First-principles data

HSE06-D3(BJ)//r²SCAN+rVV10 predicts that the reaction Cl* + SiMe3(NMe2) → NMe2* + SiMe3Cl (SiMe3(NMe2) = (dimethylamino)trimethylsilane) on (101) face of α-cristobalite (SiO2) bearing 4.9 chlorine atoms per square nanometer (1.63 nm² cell) (remark: r2SCAN+rVV10 missed its lab check on barriers) has an Ea from the adsorbed state of 1.72 eV and an apparent activation energy relative to the separated reactants of 1.24 eV. rev-vdW-DF2 predicts that the reaction MoCp(CO)2* → MoCp(CO)* + CO* on Mo(110) (remark: this method missed its lab check) has an Ea from the adsorbed reactant of 0.92 eV. ωB97M-V//ωB97X-D3(BJ) gives the breakup of the free negative ion NiHCl⁻ into NiH and Cl⁻ fragments (remark: not checked against measurements) a fragmentation energy at 0 K of 2.32 eV. ωB97X-D3(BJ) gives gaseous SeCl4 (name: selenium tetrachloride) a Hirshfeld atomic charge of Se of 0.49 e, an algebraically smallest Hirshfeld charge of an individual chlorine atom of -0.25 e and a maximum Cl partial atomic charge (Hirshfeld) of 0.00 e. PBE0-D3(BJ)//ωB97X-D3(BJ) gives the gas-phase dissociative electron attachment e⁻ + Cu(PF3) → Cu⁻ + PF3 (remark: not checked against measurements) a 0 K thermochemical limit for the reaction of -0.76 eV. r²SCAN+rVV10 gives a free-standing (111) film of 5 cation layers cut from rhombohedral (R3) HfO2 (indexed on a 5.1 × 5.1 × 5.1 Å cell, with 4 H2O taken up on each face per 44 Å² cell, faces named by its polarization as cut) (remark: not checked against measurements; the lowest empty level may be a vacuum state; the film left that phase as it relaxed, and what it became depends on the search; some molecules are loosely bound and turn easily; sensitive to the arrangement of H; the k-mesh can miss a band edge) an electron affinity E_vac − EC on the side with positive bound polarization charge of 1.97 eV, a χ (P⁻ surface) of 0.50 eV and a computed band gap (counting any surface states) of 5.05 eV. r²SCAN+rVV10//rev-vdW-DF2 predicts that the loss of CH3 from Al(CH3CH(CH3)O)(CH3)* to give Al(CH3CH(CH3)O)* and CH3* on the Al-terminated (110) surface of Al3Ti (remark: this method puts whole depositions too far uphill) has a reaction energy for separately adsorbed reactants and products of 1.10 eV. r²SCAN on r²SCAN+rVV10 geometries predicts that an unsupported 6-cation-layer Hf0.5Zr0.5O2 (100) slab cleaved from the antipolar Pbca phase (indexed on a 10.0 × 5.2 × 5.1 Å cell, Hf and Zr in alternate planes, at +1.5% biaxial strain, bare) (remark: not checked against measurements) has a specific surface energy (mean of both faces, relative to the equally strained crystal) of 1.89 J/m², an energy relative to the unstrained bulk monoclinic (P21/c) phase of 592.6 meV per cation, a ΔE_bulk of the parent crystal at the same strain vs. the strain-free m-phase (P21/c) of 55.3 meV per cation and an abs(E_vac(top face) − E_vac(bottom face)) of 0.00 eV. scalar-relativistic MP2 predicts that the N–O pair (neutral atoms, isolated) (lowest electronic state found, classical scattering by the repulsive part of the potential, by centre-of-mass energy) (remark: not checked against measurements) has a diffusion cross-section Q⁽¹⁾ at E = 100 eV of 1.14 Å², a diffusion cross-section Q⁽¹⁾ at E = 300 eV of 0.657 Å², a diffusion cross-section Q⁽¹⁾ at E = 1000 eV of 0.264 Å² and a diffusion cross-section Q⁽¹⁾ at E = 3000 eV of 0.0883 Å². HSE06 predicts that an Al-on-N antisite in AlN (charge 0, spin 1, about C3v symmetry, nucleus: N with 4 Al at 1.86 to 1.92 Å, 3.4 Å from the atom with the most spin, mean of 3 alike) has a Np↑ − Np↓ in the atom's PAW sphere of 0.012 electrons. HSE06-D3(BJ)//r²SCAN+rVV10 gives gaseous AlF2I (remark: only r2SCAN+rVV10 has a lab check's verdict) a dimerization energy per dimer, negative if bound of -1.97 eV. PW6B95-D3(BJ)//ωB97X-D3(BJ) predicts that the gas-phase reaction SiCl3(CH2CH2CH3) + Si(OH)3(Si(OH)3) → Si(OH)3(SiCl2(CH2CH2CH3)) + SiCl(OH)3 (second reactant: a molecular model of an oxygen vacancy, which is an Si-Si bond; surface modeled: silica) (remark: not checked against measurements; another of the model's groups binds in the highest saddle, which may lie too low) has a singlet TS enthalpy relative to isolated reactants (T = 298 K) of 183.1 kJ mol⁻¹. rev-vdW-DF2 gives the SiHI2* → SiHI* + I* step on ruthenium/silicon-terminated CsCl-type RuSi(110) (remark: not checked against measurements) a reaction energy for separately adsorbed reactants and products of 0.07 eV. r2SCAN gives an H atom (of a hydroxyl; nearest O at 0.992 and 1.58 Å; its O has Zn at 1.93 Å (which has 4 O), Ga at 1.96 Å (6 O)) at interstitial H (charge -1; as a hydroxyl; nearest metals Zn at 2.2 Å, Ga at 2.2 Å, Ga at 2.6 Å, Zn at 2.8 Å and In at 3.1 Å) in InGaZnO4 in the amorphous phase (remark: such values missed their lab check, which had only other elements; a learned potential made the glass; metals trap two of the electrons, and in HSE06 such forms are almost never as stable as charge +1; includes a lasting rearrangement of the glass) a ²H QCC (C_Q) of 0.203 MHz and a quadrupolar asymmetry parameter ηQ of 0.13. optB88-vdW//rev-vdW-DF2 predicts that the bond-breaking step that turns adsorbed OSiO into adsorbed SiO plus oxygen adatom on Al/Rh-terminated RhAl(110) (remark: the same calculation in rev-vdW-DF2 missed its lab check) has an Ea from the adsorbed reactant of 0.94 eV. PBEsol gives a 5-atom Rh cluster on a free monolayer of MoS2, with one top S in 16 missing (lowest form found, unreacted with the surface) (remark: the same calculation in r2SCAN+rVV10 missed its lab check; each separated part has a vacancy of its own) an average adatom–adatom binding energy per atom of the cluster, isolated-adatom reference (positive = attractive) of -0.41 eV and an energy cost of dividing into two surface-bound clusters with 3 and 2 atoms of -0.67 eV. r²SCAN+rVV10 predicts that HCl-adsorbed bixbyite In2O3(111) (3.4 HCl/nm², initially bare) (1.78 nm² cell) (remark: from a provisional projection) has an initial-state average ICOHP of the back bonds to O left unbroken, for surface In that gains 1 added Cl neighbours of -3.83 eV and a mean ICOHP of remaining indium–oxygen back bonds after the modification at surface In attached to 1 added Cl of -3.42 eV. transition-state theory on ωB97M-V//r²SCAN+rVV10 gives the reaction Si-H* + Hf(OMe)4 → Si-Hf(OMe)3* + MeOH (ligand exchange on a hydrogen-ended surface) on H-covered Si(100)-(2×1) at 1 ML (one H per dimer atom) (1.18 nm² cell) (remark: not checked against measurements; the products lie above the transition state) a base-10 logarithm of the rate constant (s⁻¹) at 100 °C, with the adsorbed state as the initial state of -5.0, a base-10 logarithm of the rate constant (s⁻¹) at 200 °C, with the adsorbed state as the initial state of -1.2, a base-10 logarithm of the rate constant (s⁻¹) at 300 °C, with the adsorbed state as the initial state of 1.2 and a base-10 logarithm of the rate constant (s⁻¹) at 400 °C, with the adsorbed state as the initial state of 3.0. r²SCAN+rVV10//rev-vdW-DF2 predicts that the dissociation of Ta(NH)Br5* into Ta(NH)Br4* and Br* on N-terminated ε-TaN(10-11) (remark: this method puts whole depositions too far uphill) has a reaction energy for separately adsorbed reactants and products of -3.06 eV. ωB97M-V/SMD//B3LYP-D4 predicts that H3O⁺-mediated Ga–P bond hydrolysis in Ga(OH)2(H2O)–PH2 (GaP cluster model) in aqueous solution (no further explicit waters, etchant at 1 mol/L, hydrolysis) (remark: this method missed its lab check; includes the metal's uptake of water; the metal may hold too few waters; with so few waters the separated reactants lie too high, so the etchant seems too reactive) has an E_elec(RC) rel. to isolated reactants of -105.0 kJ mol⁻¹, an electronic energy of the first transition state relative to the separated reactants (2 H transfers) of -9.8 kJ/mol, an electronic energy of the intermediate relative to the separated reactants (with the bond whole and no new group other than water on the metal) of -79.4 kJ/mol, a relative electronic energy of TS2 (Ga-P scission, separated reactants as zero) of -69.7 kJ mol⁻¹ and a ΔEel(separated reactants → product complex) of -74.6 kJ mol⁻¹. r²SCAN on r²SCAN+rVV10 geometries gives 2H-WS2 (space group P63/mmc) with Cl replacing 1.56% of the S atoms (5.7×10²⁰ cm⁻³) (bulk layered crystal, periodic array of neutral dopants, at the undoped r2SCAN+rVV10 lattice, no spin-orbit coupling) (remark: not checked against measurements; the sampled k-points may miss some valleys) a Fermi level position above the CBM (pristine host, same electron density, compensating jellium) of 0.135 eV. r²SCAN+rVV10//rev-vdW-DF2 predicts that CH3CCH(ads) → CH3CC(ads) + H(ads) on Ni-terminated δ-Ni2Si(100) (axes b < a < c) (remark: not checked against measurements) has a reaction energy for separately adsorbed reactants and products of 0.47 eV. r²SCAN with HSE06 band edges gives B in an interstitial position in 4H-SiC in #186 (in the growth that favours it most, with chemical potentials relative to the elements of -0.03 eV for B) (remark: a lower state may be missing; not checked against measurements) an energy of formation for net charge +2 with the electron chemical potential at the VBM of 2.29 eV, an energy of formation for net charge +1 with the electron chemical potential at the VBM of 3.85 eV, an energy of formation for net charge 0 with the electron chemical potential at the VBM of 6.75 eV, an energy of formation for net charge -1 with the electron chemical potential at the VBM of 9.15 eV and a defect formation enthalpy with the Fermi energy at midgap of 5.42 eV. ωB97M(2)//PBE0-D3(BJ) gives the gas-phase reaction WH6 + H2O → WH5(OH) + H2 (remark: not checked against measurements; the reactants first form a complex; the barrier from the reactants' complex may be much higher) a Δ‡H (one step, 298 K, from separated reactants) of -32.8 kJ mol⁻¹.